Computed values

We ran r2SCAN on a pair made of silicon-site phosphorus and carbon-site phosphorus in 4H-carborundum (hk configuration, C(h) and Si(k) sites, total magnetic moment 1 μ_B for q = +1 and 0 μ_B for q = 0) (remark: one charge is never the lowest (negative U); such energies were too low in their lab check) and found that its vertical photoionization energy (electron release from charge 0) is 1.29 eV, its vertical emission energy if radiative (hole capture at charge 0) is 1.32 eV and its vertical photoionization energy (hole release from charge +1) is 2.59 eV.
When a pair made of hafnium-site tungsten and hafnium-site scandium in hafnium zirconate (HfZrO4) in Pc (polar orthorhombic phase, Hf and Zr in alternate (001) planes, charge +1, atom: W with 7 O at 1.81 to 2.21 Å, part of the defect) is calculated with r2SCAN ΔSCF (remark: such values missed their lab check, which had only other elements), the core-level W 4f binding-energy shift (relative to W on Hf's site at charge +2) is -0.18 eV, the initial-state part of the W 4f shift (relative to W on Hf's site at charge +2) is -0.21 eV and the final-state (screening) part of the W 4f shift (relative to W on Hf's site at charge +2) is 0.03 eV.
When the band of the Si-O stretch of OH bonded to Si (mixed with the motion of the slab's own bonds; the higher in wavenumber of 2 such; 2 modes per cell) at the reacting site after the step O-SiMe3* + SiCl4 → O-SiCl3* + SiMe3Cl (earlier: SiMe3(NMe2) binds at O-H and loses NMe2 as HNMe2) on α-cristobalite SiO2(101) with 4.9 single silanols per nm² (1.6 nm² cell) is calculated with r2SCAN+rVV10 (remark: the product may have lower forms), the mean length of the stretching bonds is 1.616 Å, the Cartesian force constant between the bond's two atoms (along the bond) is 28.7 eV/Å² and the share of the named motion in the band is 65 %.
We ran HISS on an interfacial Al dangling bond backed by three N, with F added, in Si3N4 on the polar faces of Al0.25Ga0.75N (interface 1: metal-face Al0.25Ga0.75N(0001)/Si3N4, 0.7 Å into Al0.25Ga0.75N) (remark: one site in one model; shallow levels aren't counted; a lower structure may be missing) and found that its stable charge across the gap of Al0.25Ga0.75N is 0.00 e.
When a Ga atom (bonded to 4 O; 2.48 Å from the defect) at interstitial H (charge +1; as a hydroxyl; nearest metals Ga at 2.4 Å, Zn at 2.5 Å, Ga at 2.5 Å, Ga at 2.6 Å and Zn at 3.3 Å) in amorphous gallium zinc oxide with an atomic Ga:Zn ratio of 2:1 is calculated with r2SCAN (remark: such values missed their lab check; a learned potential made the glass; the sign means little, as η is near 1), the quadrupole coupling C_Q of ⁷¹Ga is -10.7 MHz and the field-gradient asymmetry η is 0.98.
We ran HSE06 ΔSCF on HSE06+D3(BJ) geometries on a Hf atom (bonded to 5 O at 1.96 to 2.16 Å; 2.2 Å from the defect's centre; 2.1 Å into the amorphous HfO2 from the interface) at an O vacancy (charge +2; 4.2 Å into the amorphous HfO2 from the interface) in a stack of amorphous HfO2 film on a monolayer of WSe2 (remark: atoms' shifts narrowly missed their lab check; one small model of the interface; atoms move off their sites; the frozen core made Hf's shifts 21% too large in test molecules) and found that its core-level Hf 4f binding-energy shift (relative to the same atom without the defect) is 0.66 eV.
We ran LDA on polar orthorhombic (Pca21) HfO2 with Y on 6.25% of the cation sites and V on 6.25% of the cation sites (stress-free, one quasi-random Hf28Y2V2O64 cell, uniform polarization reversal with oxygen crossing the cation planes, through Pbcm) (remark: the same calculation in r2SCAN+rVV10 missed its lab check; real films switch at far lower fields) and found that its intrinsic coercive field from the path's steepest slope (forward) is 15.7 MV/cm and its intrinsic coercive field from the path's steepest slope (backward) is 14.5 MV/cm.
We ran G0W0@r2SCAN + r2SCAN relaxation energies on K on Al's site in YAl3N4 in Cm (an ordered alloy, on the 2a site with 4 N neighbours at a mean 1.95 Å) (remark: an unsure finite-size correction; the host's gap may be too narrow; not converged with the cell's size; not checked against measurements) and found that its transition level above valence band (+4/+3) is 1.13 eV.
We ran PBEsol on HSE06 geometries on a pair made of a vacant phosphorus site and phosphorus-site nitrogen in zinc-blende gallium(III) phosphide (charge 0, spin 1/2, about C1 symmetry, nucleus: P with 4 Ga at 2.35 to 2.38 Å, 6.16 Å from the atom with the most spin) (remark: this charge is never the stable one; the isotropic part lacks core polarization; in a test radical the isotropic part was over 25% off the all-electron value) and found that its isotropic ³¹P hyperfine coupling a is 62.8 MHz and its axial ³¹P hyperfine coupling b (A∥ = a + 2b) is 6.72 MHz.
When the band of the antisymmetric Sn-O stretch of O bonded to Mo and three Sn (the higher in wavenumber of 2 such; one mode per cell) at the reacting site after the step MoO2Cl2 → MoO2Cl* + Cl* on bare rutile SnO2(110) (1.3 nm² cell) is calculated with PBEsol (remark: not checked against measurements; the product may have lower forms; less sure, as it couples to atoms that were held; rough, from few k-points), the infrared intensity (per cell, summed over both in-plane directions) is 420 km/mol.
We ran RPBE//rev-vdW-DF2 on the reaction Ru(acac)2(CO)2* → Ru(acac)2(CO)* + CO* on Ru(0001) precovered with 4.4 C2H5 per nm² (1.59 nm² cell, acac: acetylacetonate) (remark: the layer rearranges into a higher form than its reference, and a lower one may exist; the search may have missed a lower arrangement of the layer; any barrier to entering the layer is left out) and found that its energy of the transition state relative to the gas-phase reactant is 3.83 eV.
We ran HSE06 ΔSCF on r2SCAN+rVV10 geometries on a surface Hf atom (bonded to 6 O, and to C of the adsorbate; 1.6 Å below the adsorbate-free surface's top heavy atom) beside the adsorbed product of the step Ni(CO)4 → Ni(CO)3* + CO on hydroxylated (-111) face of monoclinic-phase HfO2 bearing 2.3 terminal and 2.3 bridging OH groups per square nanometer (adsorption density 0.76 nm⁻²) (remark: its lab check passed, but had no case like this; the product may have lower forms; less sure, as electrons probably drifted into a level that the hole pulls down; less sure for a transition metal in a compound) and found that its core-level Hf 4f7/2 binding-energy shift (relative to the substrate's own line) is 0.18 eV.
When the antimony–vacancy pair (E center) in diamond-cubic germanium (at the measured lattice, charge 0, spin 1/2, about Cs symmetry, nucleus: Ge with 3 Ge at 2.47 Å, with the most spin) is calculated with HSE06 (remark: the isotropic part lacks core polarization), the principal ⁷³Ge hyperfine value (smallest in size) is -150 MHz, the principal ⁷³Ge hyperfine value (middle in size) is -150 MHz and the principal ⁷³Ge hyperfine value (largest in size) is -210 MHz.
We ran HISS on a Si vacancy near the interface of SiO2 on 4H-SiC(11-20) (5.3 Å into the 4H-SiC from interface 1, at a site bonded to 4 C) (remark: one site in one model; the same calculation in HSE06 missed its lab check) and found that its transition level above valence band of 4H-SiC (-1/-2) is 2.84 eV and its transition level above valence band of 4H-SiC (-2/-3) is 3.18 eV.
We ran LAK on r2SCAN geometries on an In atom (neighbours O at 2.14, 2.14, 2.16, 2.21, 2.22 and 2.25 Å; nearest metal In at 2.99 Å; 2.77 Å from the defect) at an O vacancy with one H 3.9 Å away (charge 0; as H on metal; the missing O was bonded to 1 In and 2 Ga; the metals nearest to the vacant site are Ga at 1.4 Å, In at 2.2 Å, In at 2.5 Å, In at 2.6 Å and In at 3.6 Å) in amorphous indium gallium oxide with an atomic In:Ga ratio of 3:1 (remark: not checked against measurements; a learned potential made the glass; the isotropic part lacks core polarization; this form is never the stable one in HSE06) and found that its isotropic ¹¹⁵In hyperfine coupling is 45.1 MHz, its principal ¹¹⁵In hyperfine value (smallest in size) is 41.8 MHz, its principal ¹¹⁵In hyperfine value (middle in size) is 42.4 MHz and its principal ¹¹⁵In hyperfine value (largest in size) is 51.0 MHz.
We ran r2SCAN on r2SCAN+rVV10 geometries on a slab model of the monoclinic Hf0.5Zr0.5O2 (-111) surface (P21/c, free-standing, 6 cation layers) (Be-doped on Hf sites, 1 Be and 1 O vacancy per 44 Å² cell, Hf and Zr alternating by plane, bare, dopants in the outermost cation layer) (remark: the same calculation in r2SCAN+rVV10 missed its lab check) and found that its segregation energy from the film's middle (negative if favorable) is -2.030 eV per Be.